Computed values

crystal & space group & case & theory & result \\
\hline
InGaAl2Se6 & R3 & +2% uniaxial strain along [11-20] & DFT (PBEsol) & energy relative to the unstrained structure 2.258 meV atom⁻¹; σ_uniaxial (tensile > 0) 1.733 GPa \\
GeSi6C & Pm & +3% biaxial strain in the (010) plane, other dimensions held & DFT (PBEsol) & energy relative to the unstrained structure 23.27 meV atom⁻¹; mean in-plane stress σ∥ (positive = tensile) 6.765 GPa \\
Cu2 Ni1 Sn1 & Pm, #6 & +1% uniaxial strain along [100], other dimensions held & DFT (PBEsol) & mean distance to the closest neighbouring atom 2.585 Å; shortest center-to-vertex distance in the Cu coordination polyhedron 2.545 Å; d_max from Cu to its first coordination shell 2.894 Å \\
Ag1 Ni2 Rh1 & P3m1, #156 & - & PET-OMat-S (machine-learned potential) & Hill shear modulus 58.66 GPa; Young's modulus (Voigt–Reuss–Hill average) 157.2 GPa; c11 265.8 GPa; c12 134.9 GPa; c13 101.5 GPa; c33 266.6 GPa \\